Simulation summary

Q: What does DFT-r2SCAN give for SrPdO3 (Pnma)?
A: The distance between the nearest palladium and oxygen atoms is 2.03 Å and the distance between the nearest strontium and oxygen atoms is 2.42 Å.

Task: estimate the DFT-r2SCAN result for BaCa2Zn (P4mm).
Answer: distance between the nearest calcium and zinc atoms 3.15 Å, distance between the nearest barium and zinc atoms 3.53 Å and shortest Ca–Ca bond length 3.93 Å

Task: estimate the DFT-r2SCAN result for BiNbSe (C2/m).
Answer: distance between the nearest niobium and selenium atoms 2.58 Å and distance between the nearest bismuth and niobium atoms 3.06 Å

Q: What does DFT-r2SCAN give for Fr3TlF6 (P21/c)?
A: The distance between the nearest thallium and fluorine atoms is 2.18 Å and the distance between the nearest francium and fluorine atoms is 2.93 Å.

Q: What does r2SCAN+rVV10 give for CsAcMnTe3 (P21/m)?
A: The distance between the nearest manganese and tellurium atoms is 2.70 Å, the distance between the nearest actinium and tellurium atoms is 3.29 Å and the distance between the nearest cesium and tellurium atoms is 3.83 Å.

Q: What does DFT-r2SCAN give for Ca4Cu3Ge (Pmm2)?
A: The shortest Cu–Cu bond length is 2.41 Å, the distance between the nearest copper and germanium atoms is 2.41 Å, the distance between the nearest calcium and copper atoms is 2.96 Å and the distance between the nearest calcium and germanium atoms is 3.00 Å.

Q: What does DFT-r2SCAN give for CoNiGa3 (Imma)?
A: The distance between the nearest cobalt and gallium atoms is 2.36 Å and the distance between the nearest nickel and gallium atoms is 2.41 Å.

Task: estimate the r2SCAN+U result for Ba5Co5O13Cl (C2/m).
Answer: distance between the nearest cobalt and oxygen atoms 1.75 Å, distance between the nearest barium and oxygen atoms 2.63 Å and distance between the nearest barium and chlorine atoms 2.96 Å

Q: What does DFT-r2SCAN give for TaNbMo2B4 (Amm2)?
A: The shortest B–B bond length is 1.86 Å, the distance between the nearest molybdenum and boron atoms is 2.35 Å, the distance between the nearest tantalum and boron atoms is 2.36 Å and the distance between the nearest niobium and boron atoms is 2.37 Å.

Q: What does DFT-r2SCAN give for Zr4IrAu (P4/mmm)?
A: The distance between the nearest zirconium and iridium atoms is 2.85 Å and the distance between the nearest zirconium and gold atoms is 2.99 Å.

Task: estimate the DFT-r2SCAN result for CoFeAlSe4 (P4_122).
Answer: distance between the nearest cobalt and selenium atoms 2.40 Å, distance between the nearest iron and selenium atoms 2.42 Å and distance between the nearest aluminum and selenium atoms 2.54 Å

Task: estimate the DFT-r2SCAN result for Ca2Ag6Ga (R-3m).
Answer: distance between the nearest silver and gallium atoms 2.67 Å and distance between the nearest calcium and silver atoms 3.15 Å

Q: What does DFT-r2SCAN give for NiRhIrPd (P4mm)?
A: The distance between the nearest nickel and iridium atoms is 2.55 Å, the distance between the nearest nickel and palladium atoms is 2.62 Å and the distance between the nearest rhodium and iridium atoms is 2.66 Å.

Q: What does DFT-r2SCAN give for La2YCuS5 (Pnma)?
A: The distance between the nearest copper and sulfur atoms is 2.27 Å, the distance between the nearest yttrium and sulfur atoms is 2.67 Å and the distance between the nearest lanthanum and sulfur atoms is 2.94 Å.

Task: estimate the DFT-r2SCAN result for Sr2AlNbO6 (strontium aluminum niobate) (Fm-3m).
Answer: distance between the nearest aluminum and oxygen atoms 1.91 Å, distance between the nearest niobium and oxygen atoms 1.98 Å and distance between the nearest strontium and oxygen atoms 2.75 Å

Q: What does DFT-r2SCAN give for ScTiCo2Sb2 (Pmn21)?
A: The distance between the nearest titanium and cobalt atoms is 2.45 Å, the distance between the nearest cobalt and antimony atoms is 2.51 Å and the distance between the nearest scandium and cobalt atoms is 2.61 Å.